First-principles data

We ran HSE on triclinic Mo₆CaLi₂Se₈ (space group No. 1) and found that its calculated bandgap energy is 1.89 eV. We ran r2SCAN+rVV10 on Sn2MoO7 (space group P21/c) and found that its calculated bandgap energy is 2.13 eV.